CaLa₂SiN in P4/mmm was studied in r²SCAN, where its L* equals 68, its colour parameter a* equals 1, its CIE b* equals -5 and its metric chroma C*_ab equals 5.
Within r²SCAN, La₃Ni₂Cu₂Ge₂Si₂ in Immm is found to have a L* of 72, a colour parameter a* of 1, a CIE b* of 1 and a metric chroma C*_ab of 1.
Within r²SCAN, Sr₂Ir₃ZnSn₄ in P-4m2 is found to have a L* of 79, a colour parameter a* of -6, a CIE b* of 6 and a metric chroma C*_ab of 8.
La2Rh3PtSn4 in P-4m2 was studied in r²SCAN, where its L* equals 74, its colour parameter a* equals -4, its CIE b* equals 7 and its metric chroma C*_ab equals 8.
BaAu₅In in R-3m was studied in r²SCAN, where its L* equals 80, its colour parameter a* equals 3, its CIE b* equals 8 and its metric chroma C*_ab equals 9.
Hf5Ge3N in P63/mcm was studied in r²SCAN, where its L* equals 74, its colour parameter a* equals -2, its CIE b* equals 1 and its metric chroma C*_ab equals 3.
TaNb3W4 in Pmmm was studied in r²SCAN, where its L* equals 78, its colour parameter a* equals 3, its CIE b* equals 0.00 and its metric chroma C*_ab equals 3.
CaSc₂Cu₃ in P4/mmm was studied in r²SCAN, where its L* equals 73, its colour parameter a* equals 7, its CIE b* equals 14 and its metric chroma C*_ab equals 16.
Within r²SCAN, YPt₆Zn in P4/mmm is found to have a L* of 80, a colour parameter a* of -3, a CIE b* of -7 and a metric chroma C*_ab of 7.
Within r²SCAN, Hf₂CrIn in P4/mmm is found to have a L* of 77, a colour parameter a* of 4, a CIE b* of -6 and a metric chroma C*_ab of 7.
Within r²SCAN, LaPd2Sn2 in P4/nmm is found to have a L* of 77, a colour parameter a* of -1, a CIE b* of 22 and a metric chroma C*_ab of 22.
Within r²SCAN, LaPdAsO in P4/nmm is found to have a L* of 62, a colour parameter a* of -10, a CIE b* of -6 and a metric chroma C*_ab of 12.